RPBE + transition-state theory with a kT/h prefactor run on near-interface V_O, a-Al2O3 on bixbyite In2O3(001), 2.4 Å into the bixbyite In2O3 from interface 1, total charge 0, reaction: the O vacancy + H2 → 2 H on its cations (remark: one path at one site in one model; not checked against measurements) finished: log10 of the zero-point-corrected forward rate per second (at 125 °C) = 8.9, log10 of the zero-point-corrected forward rate per second (at 400 °C) = 10.8